Computed values

A neutral Ta-on-vanadium antisite in hexagonal VNb$_{2}$TaN$_{4}$ (space group #187) (vs. pure elements, 32 atoms/cell) was studied in vdW-DF3-opt2, where its formation energy equals -0.30 eV.